Computed values

At the HSEsol level, a neutral vacancy on the Se sublattice (next to 3 Bi and 3 Sb) in a sheet of Bi1 Sb1 Se3 (supercell of 35 atoms) (remark: doubtful) shows an ionization energy of 5.9 eV.
At the r2SCAN meta-GGA level, a (11-20)-oriented ordered Sn0.25Si0.75 surface (P3m1) (slab thickness 10.1 Å, H-passivated) shows an ionization energy of 4.7 eV.
At the DFT (PBEsol) level, a (110)-oriented ordered Rb0.5Na0.5F surface (P4/mmm) (thickness t = 5.3 Å) shows an ionization energy of 5.5 eV.
According to PBE+rVV10L, a (100)-oriented rock salt GeTe surface (thickness t = 18.0 Å) has an ionization energy of 4.3 eV.
At the DFT (PBEsol) level, a 2D form of Pt1 S1 Se1 (remark: doubtful) shows an ionization energy of 5.6 eV.
At the DFT (PBEsol) level, the (11-20) surface of Ga2PSb (P3m1) (6.1 Å film) shows an ionization energy of 5.0 eV.
According to DFT (PBEsol), a (100)-oriented slab of H1 Na1 S1 (approximately 11 Å thick, indexed in the unit cell of the ordered structure) has an ionization energy of 5.0 eV.
According to DFT-LDA, a sheet of WSeS (C2/m) (2 layers) has an ionization energy of 5.3 eV.